Calculated properties

According to DFT-PBEsol, a P atom occupying a Cu lattice site (P_Cu) in cuprite (Cu2O) (1 in 32) has a substitution energy E_sub of 1.22 eV. At the DFT (LDA) level, LaIr2Zn2B (P4/mmm) shows a density of states within about 0.4 eV of the Fermi energy of 0.309 states/eV per atom. According to DFT-PBEsol, perovskite GdInO3(001) surface (8.3 Å film) has a surface energy γ of 1.28 J/m2. At the r2SCAN+SOC level, TiNbW2N4 (Amm2) shows a density of states within about 0.4 eV of the Fermi energy of 0.262 states/eV per atom. According to DFT-r2SCAN, SrRuSn3(100) surface (I4mm) (7.2 Å film) has a mean distance to the closest neighbouring atom of 2.767 Å, a distance between the top and bottom atomic planes of the slab of 5.223 Å and a minimum atomic pair distance r_min of 2.548 Å. According to DFT-r2SCAN, WO3 (R-3c) has a median optical transition energy of 4.215 eV. At the optB88-vdW level, a neutral O interstitial in Sr3Ni3Ga4 (R3m) (30-atom cell) (remark: doubtful: the average over energy may be far from the value at the Fermi level itself, and can even change the other way) shows a density of states within about 0.4 eV of the Fermi energy of 0.502 states/eV per atom. According to DFT-r2SCAN, an Au atom occupying a Pd lattice site (Au_Pd) in La2Pd2Pb (P4/mbm) (1 in 12) has a substitution energy E_sub of -0.02 eV. According to DFT-r2SCAN, a (11-20) film of BaYZn2Ge2 (about 8 Å thick (on the ordered crystal's own axes), with Li for the outermost Zn) has an electron work function of 2.71 eV. At the DFT-PBEsol level, the (010) surface of In3Al2PSb4 (Cm) (8.8 Å film) shows an electron affinity χ of 4.01 eV. According to DFT-r2SCAN, HfTi2TaN4 (Pmm2) has a density of states within about 0.4 eV of the Fermi energy of 0.396 states/eV per atom. According to DFT-PBEsol, La4AsTe3 (R-3m) has a density of states within about 0.2 eV of the Fermi energy of 0.532 states/eV per atom, a G_Hill of 30.16 GPa, a polycrystalline Young's modulus (Hill) of 78.16 GPa, an elastic constant C11 of 103.2 GPa, an elastic constant C12 of 33.09 GPa and an elastic constant C13 of 54.75 GPa. According to DFT-PBEsol, La6PtSe5(010) surface (C2/m) (6.4 Å film) has a density of states within about 0.2 eV of the Fermi energy of 1.012 states/eV per atom. According to r2SCAN0, As substituting for S (site 4 of 5) in Hf2Sn2S5Se3 (P3m1) (1 in 15) (remark: doubtful) has a calculated maximum gap around the Fermi energy of 1.265 eV, a net spin magnetic moment per cell of 0.000 μ_B and a maximum local spin moment of 0.100 μ_B. At the v2-sregTM level, a neutral I interstitial in CaTlTeI (R3m) (28-atom cell) (remark: doubtful) shows a net spin magnetic moment per cell of 0.221 μ_B and a maximum local spin moment of 0.050 μ_B. At the DFT (LDA) level, Mg3Au2In (P4/mmm) (remark: doubtful: it includes the strain energy of another functional's geometry) shows an enthalpy of formation of -0.47 eV per atom.